Computed values

At the PBEsol ΔSCF on r²SCAN geometries level, a Hf atom (bonded to 7 O at 2.00 to 2.29 Å; 5.5 Å into the monoclinic HfO2(010) from the electrode's outer plane) in a stack of TiN(001)/m-HfO2(010)/TiN(001) stack with 3.7 extra O atoms per nm² (remark: atoms' shifts narrowly missed their lab check; one small model of the interface; the oxide's binding energies are probably too high) shows an EB^F(Hf 4f, solid) − EB^V(Hf 4f, HfF4 gas) of -8.46 eV.